DFT results

* interstitial oxygen close to the interface of o-HfO$_{2}$(100) with amorphous SiO$_{2}$, 0.1 Å into the orthorhombic HfO2 from interface 1, bonded to 1 Hf + 1 O at charge +1, bonded to 1 Hf + 1 Si at charge -2: TASK (remark: one site in one model; shallow levels aren't counted) favoured charge state with the Fermi level at the valence band edge of orthorhombic HfO$_{2}$ 1 e, stable charge state with the Fermi level at the CBM of orthorhombic HfO$_{2}$ -2 e